Task: estimate the HSE06 on r²SCAN geometries result for a Zn atom (neighbours O at 1.99, 2.02, 2.03 and 2.07 Å; H at 2.06 Å; nearest metal Zn at 2.92 Å; 2.06 Å from the defect) at interstitial H (charge 0; as H on metal; nearest metals Zn at 2.0 Å, Zn at 2.1 Å, Ga at 2.8 Å, Zn at 2.9 Å and Ga at 3.0 Å) in non-crystalline In–Ga–Zn oxide with [In]:[Ga]:[Zn] = 2:2:1 (remark: a learned potential made the glass; the isotropic part lacks core polarization; this form is never the stable one in HSE06).
Answer: isotropic ⁶⁷Zn hyperfine coupling -17.0 MHz, principal ⁶⁷Zn hyperfine value (smallest in size) -9.2 MHz, principal ⁶⁷Zn hyperfine value (middle in size) -19.2 MHz and principal ⁶⁷Zn hyperfine value (largest in size) -22.6 MHz

Q: What does LAK on r²SCAN geometries give for a Zn atom (neighbours O at 2.01, 2.06, 2.07, 2.10 and 2.46 Å; nearest metal In at 3.05 Å; 1.76 Å from the defect) at an O vacancy (charge +1; the missing O was bonded to 2 In and 2 Zn; nearest metals Zn at 1.8 Å, In at 2.0 Å, Zn at 2.1 Å, In at 2.4 Å and Ga at 3.4 Å) in InGaZnO4 (amorphous, quench rate = 270 K/ps) (remark: not checked against measurements; a learned potential made the glass; it may ionize in a larger cell; the isotropic part lacks core polarization; this form is never the stable one in HSE06)?
A: The isotropic ⁶⁷Zn hyperfine coupling is 61.3 MHz, the principal ⁶⁷Zn hyperfine value (smallest in size) is 56.4 MHz, the principal ⁶⁷Zn hyperfine value (middle in size) is 59.8 MHz and the principal ⁶⁷Zn hyperfine value (largest in size) is 67.8 MHz.

Task: estimate the r²SCAN result for the metal with the most spin at an O vacancy (charge +1) in non-crystalline In–Ga–Zn oxide with [In]:[Ga]:[Zn] = 1:1:4 (remark: not checked against measurements; a learned potential made the glass; the isotropic part lacks core polarization; such forms are almost never the stable ones; most sites may ionize in a larger cell).
Answer: isotropic ⁶⁷Zn hyperfine coupling (mean over 9 sites where that is Zn) 290 MHz, isotropic ⁶⁷Zn hyperfine coupling (lowest of 9 sites where that is Zn) 220 MHz, isotropic ⁶⁷Zn hyperfine coupling (highest of 9 sites where that is Zn) 396 MHz and scatter (1σ) of the isotropic ⁶⁷Zn hyperfine coupling (over 9 sites where that is Zn) 68 MHz

Task: estimate the LAK on r²SCAN geometries result for a Zn atom (neighbours O at 1.89, 1.93 and 1.97 Å; nearest metal Ga at 2.77 Å; 3.61 Å from the defect) at an O vacancy holding one H (charge 0; as H on metal; the missing O was bonded to 1 Ga and 3 Zn; nearest metals Zn at 2.0 Å, Zn at 2.0 Å, Ga at 2.0 Å, Zn at 2.1 Å and Zn at 3.6 Å) in a-Ga-Zn-O (cation ratio Ga:Zn = 1:1) (remark: not checked against measurements; a learned potential made the glass; the isotropic part lacks core polarization; this form is never the stable one in HSE06).
Answer: isotropic ⁶⁷Zn hyperfine coupling 149 MHz, principal ⁶⁷Zn hyperfine value (smallest in size) 138 MHz, principal ⁶⁷Zn hyperfine value (middle in size) 139 MHz and principal ⁶⁷Zn hyperfine value (largest in size) 171 MHz

Q: What does r²SCAN give for a Zn atom (neighbours O at 1.93, 1.95, 1.96 and 2.02 Å; nearest metal Ga at 2.93 Å; 2.79 Å from the defect) at an O vacancy (charge +1; the missing O was bonded to 1 Ga and 2 Zn; nearest metals Ga at 1.8 Å, Zn at 2.0 Å, Zn at 2.7 Å, Zn at 2.8 Å and Zn at 2.8 Å) in amorphous Ga-Zn oxide (Ga:Zn = 1:5) (remark: not checked against measurements; a learned potential made the glass; the isotropic part lacks core polarization; this form is never the stable one in HSE06)?
A: The isotropic ⁶⁷Zn hyperfine coupling is -10.6 MHz, the principal ⁶⁷Zn hyperfine value (smallest in size) is -9.8 MHz, the principal ⁶⁷Zn hyperfine value (middle in size) is -10.7 MHz and the principal ⁶⁷Zn hyperfine value (largest in size) is -11.1 MHz.

Task: estimate the LAK on r²SCAN geometries result for a Zn atom (neighbours O at 1.90, 2.03 and 2.06 Å; nearest metal Zn at 2.61 Å; 2.2 Å from the defect) at an O vacancy (charge +1; the missing O was bonded to 1 In, 1 Ga and 1 Zn; nearest metals In at 2.1 Å, Zn at 2.2 Å, Ga at 2.5 Å, Zn at 3.4 Å and Zn at 3.5 Å) in non-crystalline In–Ga–Zn oxide with [In]:[Ga]:[Zn] = 2:1:2 (remark: not checked against measurements; a learned potential made the glass; it may ionize in a larger cell; the isotropic part lacks core polarization; this form is never the stable one in HSE06).
Answer: isotropic ⁶⁷Zn hyperfine coupling 144 MHz, principal ⁶⁷Zn hyperfine value (smallest in size) 135 MHz, principal ⁶⁷Zn hyperfine value (middle in size) 137 MHz and principal ⁶⁷Zn hyperfine value (largest in size) 159 MHz

Q: What does LAK on r²SCAN geometries give for a Zn atom (neighbours O at 1.92, 1.93, 1.97 and 1.97 Å; nearest metal Ga at 2.93 Å; 4.37 Å from the defect) at an O vacancy holding one H (charge 0; as H on metal; the missing O was bonded to 2 In, 1 Ga and 1 Zn; nearest metals Zn at 2.1 Å, In at 2.2 Å, In at 2.2 Å, Ga at 2.2 Å and Zn at 3.4 Å) in non-crystalline In–Ga–Zn oxide with [In]:[Ga]:[Zn] = 2:1:3 (remark: not checked against measurements; a learned potential made the glass; the isotropic part lacks core polarization; this form is never the stable one in HSE06)?
A: The isotropic ⁶⁷Zn hyperfine coupling is -10.7 MHz, the principal ⁶⁷Zn hyperfine value (smallest in size) is -10.3 MHz, the principal ⁶⁷Zn hyperfine value (middle in size) is -10.6 MHz and the principal ⁶⁷Zn hyperfine value (largest in size) is -11.3 MHz.

Q: What does HSE06 on r²SCAN geometries give for a Zn atom (neighbours O at 1.89, 1.92 and 2.07 Å; H at 1.71 Å; nearest metal Zn at 2.69 Å; 1.71 Å from the defect) at interstitial H (charge 0; as H on metal; nearest metals Zn at 1.7 Å, Zn at 1.8 Å, Zn at 2.1 Å, Zn at 3.0 Å and Zn at 3.1 Å) in a-In-Zn-O (cation ratio In:Zn = 1:5) (remark: a learned potential made the glass; the structure isn't a minimum in HSE06; the isotropic part lacks core polarization; this form is never the stable one in HSE06)?
A: The isotropic ⁶⁷Zn hyperfine coupling is 0.7 MHz, the principal ⁶⁷Zn hyperfine value (smallest in size) is -4.7 MHz, the principal ⁶⁷Zn hyperfine value (middle in size) is -10.2 MHz and the principal ⁶⁷Zn hyperfine value (largest in size) is 17.0 MHz.

Q: What does HSE06 on r²SCAN geometries give for a Zn atom (neighbours O at 1.93, 1.95, 1.95 and 2.12 Å; H at 1.96 Å; nearest metal Zn at 2.98 Å; 1.96 Å from the defect) at interstitial H (charge 0; as H on metal; nearest metals Zn at 1.7 Å, Zn at 2.0 Å, Ga at 2.6 Å, Ga at 3.3 Å and In at 3.3 Å) in amorphous In-Ga-Zn oxide (In:Ga:Zn = 1:1:2) (remark: a learned potential made the glass; the structure isn't a minimum in HSE06; the isotropic part lacks core polarization; this form is never the stable one in HSE06)?
A: The isotropic ⁶⁷Zn hyperfine coupling is -40.9 MHz, the principal ⁶⁷Zn hyperfine value (smallest in size) is -33.1 MHz, the principal ⁶⁷Zn hyperfine value (middle in size) is -42.9 MHz and the principal ⁶⁷Zn hyperfine value (largest in size) is -46.6 MHz.

Q: What does LAK on r²SCAN geometries give for a Zn atom (neighbours O at 1.98, 2.03, 2.05, 2.12 and 2.27 Å; H at 1.72 Å; nearest metal Zn at 2.73 Å; 1.72 Å from the defect) at interstitial H (charge 0; as H on metal; nearest metals Zn at 1.7 Å, Ga at 1.9 Å, Ga at 2.7 Å, Zn at 2.9 Å and Ga at 2.9 Å) in a-Ga-Zn-O (cation ratio Ga:Zn = 1:2) (remark: a learned potential made the glass; the structure isn't a minimum in HSE06; the isotropic part lacks core polarization; this form is never the stable one in HSE06)?
A: The isotropic ⁶⁷Zn hyperfine coupling is -37.5 MHz, the principal ⁶⁷Zn hyperfine value (smallest in size) is -20.1 MHz, the principal ⁶⁷Zn hyperfine value (middle in size) is -40.3 MHz and the principal ⁶⁷Zn hyperfine value (largest in size) is -52.2 MHz.

Q: What does HSE06 on r²SCAN geometries give for a Zn atom (neighbours O at 1.93, 1.99, 2.01 and 2.12 Å; H at 1.68 Å; nearest metal In at 3.06 Å; 1.68 Å from the defect) at interstitial H (charge 0; as H on metal; nearest metals Zn at 1.7 Å, Ga at 2.5 Å, In at 2.8 Å, Ga at 2.9 Å and In at 2.9 Å) in non-crystalline In–Ga–Zn oxide with [In]:[Ga]:[Zn] = 3:2:1 (remark: a learned potential made the glass; the isotropic part lacks core polarization; this form is never the stable one in HSE06)?
A: The isotropic ⁶⁷Zn hyperfine coupling is -63.5 MHz, the principal ⁶⁷Zn hyperfine value (smallest in size) is -42.2 MHz, the principal ⁶⁷Zn hyperfine value (middle in size) is -63.8 MHz and the principal ⁶⁷Zn hyperfine value (largest in size) is -84.5 MHz.

Task: estimate the HSE06 on r²SCAN geometries result for a Zn atom (neighbours O at 1.95, 1.95 and 1.98 Å; H at 1.68 Å; nearest metal Ga at 3.15 Å; 1.68 Å from the defect) at interstitial H (charge 0; as H on metal; nearest metals Zn at 1.7 Å, Zn at 1.8 Å, Zn at 3.0 Å, In at 3.6 Å and In at 3.7 Å) in non-crystalline In–Ga–Zn oxide with [In]:[Ga]:[Zn] = 3:1:2 (remark: a learned potential made the glass; the structure isn't a minimum in HSE06; the isotropic part lacks core polarization; this form is never the stable one in HSE06).
Answer: isotropic ⁶⁷Zn hyperfine coupling 15.8 MHz, principal ⁶⁷Zn hyperfine value (smallest in size) 4.5 MHz, principal ⁶⁷Zn hyperfine value (middle in size) 13.6 MHz and principal ⁶⁷Zn hyperfine value (largest in size) 29.2 MHz